{"compound": "W", "space_group": "Im3̄m", "system": "C adatom on the (110) surface, stepped (5 4 1̄) surface without reconstruction, 11.6 Å terraces, step edges parallel to [11̄1], one C for every 8.2 Å of step, at the terrace center and 2-fold coordinated by terrace W", "method": "GGA-PBEsol", "height h above the ideal (unrelaxed) terrace [angstrom]": 1.29, "shortest C-W interatomic distance [angstrom]": 1.94}